{"compound": "SrRh2Al2", "space_group": "P4/nmm", "method": "PET-OMat-S (machine-learned potential)", "compression modulus [GPa]": 88}
{"compound": "Mn2PtCu", "space_group": "F222", "method": "PBEsol", "remark": "not the ground state", "compression modulus [GPa]": 156}
{"compound": "ordered Hg0.5Zn0.5S", "space_group": "I-42d", "method": "PBEsol", "compression modulus [GPa]": 69}
{"compound": "RuOs3Te4Se4", "space_group": "C2/m", "method": "PET-MAD-S 1.6 (machine-learned potential)", "compression modulus [GPa]": 113}
{"compound": "ordered SrSe0.75Te0.25", "space_group": "Pmmm", "method": "r2SCAN", "compression modulus [GPa]": 42}
{"compound": "ordered Ba0.5Sr0.5O", "space_group": "P4/mmm", "method": "PBEsol", "compression modulus [GPa]": 84}
{"compound": "BaSn3O4", "space_group": "P-62c", "method": "MACE-MPA-0 (machine-learned potential)", "compression modulus [GPa]": 40}
{"compound": "ordered CoSbTe0.25S0.75", "space_group": "P1", "method": "MACE-MPA-0 (machine-learned potential)", "compression modulus [GPa]": 103}
{"compound": "Pd10Pb2BiSb", "space_group": "I4/mmm", "method": "MACE-MPA-0 (machine-learned potential)", "compression modulus [GPa]": 111}
{"compound": "ZrIrNiAl", "space_group": "F-43m", "method": "PBEsol", "compression modulus [GPa]": 195}
{"compound": "Ta4AlGe", "space_group": "I422", "method": "PBEsol", "compression modulus [GPa]": 204}
{"compound": "Sc3CuO6", "space_group": "P-1", "method": "MACE-MPA-0+D3(BJ) (machine-learned potential)", "compression modulus [GPa]": 173}
{"compound": "Ta8VMo", "space_group": "Cm", "method": "MACE-MPA-0 (machine-learned potential)", "compression modulus [GPa]": 207}
{"compound": "K2TeI2Br2", "space_group": "Fmmm", "method": "PBEsol+D3", "compression modulus [GPa]": 14}
{"compound": "PtAsN", "space_group": "P213", "method": "PET-OMAD-S (machine-learned potential)", "compression modulus [GPa]": 201}
{"compound": "Sc8P2TeSeS4", "space_group": "C2/m", "method": "PET-MAD-S 1.6 (machine-learned potential)", "compression modulus [GPa]": 89}
{"compound": "Na3Ba3PBi2", "space_group": "P-62m", "method": "MACE-MPA-0 (machine-learned potential)", "compression modulus [GPa]": 30}
{"compound": "Ba4PdRh7Cd4", "space_group": "Cm", "method": "PET-OMat-S (machine-learned potential)", "compression modulus [GPa]": 38}
{"compound": "Cs2AlHF4", "space_group": "P4/mmm", "method": "r2SCAN", "compression modulus [GPa]": 27}
{"compound": "Fe3Co2Ni", "space_group": "P3m1", "method": "PBEsol", "remark": "not the ground state; doubtful", "compression modulus [GPa]": 168}
{"compound": "MgCuAs", "space_group": "P3m1", "method": "PBEsol", "compression modulus [GPa]": 69}
{"compound": "ordered CsYS1.5Te0.5", "space_group": "P3m1", "method": "PET-OMAD-S (machine-learned potential)", "compression modulus [GPa]": 40}
{"compound": "TaMoWAl", "space_group": "I4/mmm", "method": "HSE06", "compression modulus [GPa]": 201}
{"compound": "TaNbSn", "space_group": "I4mm", "method": "PET-MAD-S 1.6 (machine-learned potential)", "compression modulus [GPa]": 159}